{"compound": "La8Ir3Te4S", "space_group": "R-3m", "method": "r2SCAN+rVV10", "average Bader volume per La atom [Å3]": 23.0, "average Bader volume per Ir atom [Å3]": 34.2, "average Bader volume per Te atom [Å3]": 41.7, "average Bader volume per S atom [Å3]": 29.6}